First-principles data

Q: What does r²SCAN+rVV10 give for the alpha-ZrNCl (001) surface?
A: The ionization energy is 6.76 eV.

Q: What does r2SCAN meta-GGA give for Rb2Li3InS4 (Pmc21)?
A: The energy of formation is -1.35 eV/atom.

Q: What does our DFT code (r²SCAN) give for CdTe–MgTe alloy (10% MgTe) doped with As to 10^17.4 cm⁻³ and grown at 420 °C at anion share 0.2?
A: The log10 of the holes per cm³ is 17.24, the log10 of the compensating charge per cm³ is 12.65 and the supersaturation is -0.263 eV.

Task: estimate the VASP (PBE) result for 1.6 µm of AlGaAsP, doped to 1e15 cm⁻³ (remark: an upper limit).
Answer: log10 of the tunnelling current at breakdown -20 A/cm²

Q: What does r2SCAN meta-GGA give for a neutral O vacancy in ZrV2O7 (Pa-3)?
A: The change of the net moment by a vacancy is 2 μB.

Task: estimate the r²SCAN+rVV10 result for NaCl-type ThGe.
Answer: energy of formation -0.90 eV/atom

Q: What does r2SCAN meta-GGA give for NpCu₄Al₈ (No. 139)?
A: The net moment is 0.00 μB/atom.

Task: estimate the r2SCAN meta-GGA result for ReRhPd₂Pt (No. 164) (remark: the magnetic order is undecided).
Answer: net moment 0.08 μB/atom